First-principles data

Formula & Space group & Functional & Result \\
\hline
Y2ScGaN & P4/mmm & DFT-r2SCAN & mean Bader basin volume (Y) 16.5 Å³; mean Bader basin volume (Sc) 13.1 Å³; mean Bader basin volume (Ga) 37.6 Å³; mean Bader basin volume (N) 15.1 Å³ \\
C24H22CuN4O4 & P-1 & r2SCAN+rVV10 & mean Bader basin volume (N) 12.0 Å³; mean Bader basin volume (H) 6.5 Å³; mean Bader basin volume (Cu) 11.3 Å³; mean Bader basin volume (C) 9.8 Å³; mean Bader basin volume (O) 14.6 Å³ \\
KNaPbCl6 & P-31c & r2SCAN+rVV10 & mean Bader basin volume (K) 21.7 Å³; mean Bader basin volume (Na) 9.1 Å³; mean Bader basin volume (Pb) 16.4 Å³; mean Bader basin volume (Cl) 35.6 Å³ \\
CaPdAuBi & F-43m & DFT-r2SCAN & mean Bader basin volume (Ca) 12.8 Å³; mean Bader basin volume (Pd) 22.9 Å³; mean Bader basin volume (Au) 25.6 Å³; mean Bader basin volume (Bi) 25.5 Å³ \\
Rb2NaSbCl6 & Fm-3m & r2SCAN+rVV10 & mean Bader basin volume (Rb) 31.3 Å³; mean Bader basin volume (Na) 8.3 Å³; mean Bader basin volume (Sb) 17.6 Å³; mean Bader basin volume (Cl) 34.5 Å³ \\
SrIr2As2 & I4/mmm & DFT-r2SCAN & mean Bader basin volume (Sr) 19.2 Å³; mean Bader basin volume (Ir) 20.2 Å³; mean Bader basin volume (As) 20.7 Å³ \\
NbRh2Cu & P4/mmm & DFT-r2SCAN & mean Bader basin volume (Nb) 12.2 Å³; mean Bader basin volume (Rh) 16.2 Å³; mean Bader basin volume (Cu) 11.4 Å³ \\
Ce2TiReN6 & P2_1/c & DFT-r2SCAN & mean Bader basin volume (Ce) 15.7 Å³; mean Bader basin volume (Ti) 7.2 Å³; mean Bader basin volume (Re) 9.8 Å³; mean Bader basin volume (N) 11.7 Å³ \\